Computed values

According to MS-B86bl, SrCa2Ga3 in P4/mmm has a volume of 26.8 Å³/atom.

According to LDA, NaAgCdSiTe4 in I-4 has an electron effective mass of 0.11 m_e.

At the PET-OMat-S (machine-learned potential) level, Hg4Se2STe in Pm (cell parameters taken from Cd4Se2STe) (remark: without LO-TO splitting) shows a highest zone-center phonon of 231 cm-1.

At the HSE06 level, CaCu4Zn2 in I4/mmm shows a density of states within about 0.2 eV of the Fermi level of 0.251 states/eV per atom.

At the LDA level, LiCa4B3N6 in Im-3m (cell parameters taken from LiSr4B3N6) shows a lowest optical phonon at the zone centre (negative if imaginary) of 61.78 cm⁻¹, a mean electronic relative permittivity of 4.356, a long-wavelength refractive index (mean over directions) of 2.087 and a birefringence (extraordinary less ordinary index) of 0.000.

According to AM05, antiperovskite Sr3SnO in Pm-3m (+1.6% uniaxial strain along [001], other dimensions held) has an energy relative to the unstrained cell of 1.805 meV/atom and a uniaxial stress, positive in tension of 1.380 GPa.

According to HSE06, Sc6CoNi3Zn2 in I4mm (biaxially strained by +0.8% in the (001) plane) has a volume of 16.7 Å³/atom.

At the PBEsol+U level, aluminium vanadate (AlVO4) in P2/c shows a mean electronic relative permittivity of 6.651 and a long-wavelength refractive index (mean over directions) of 2.579.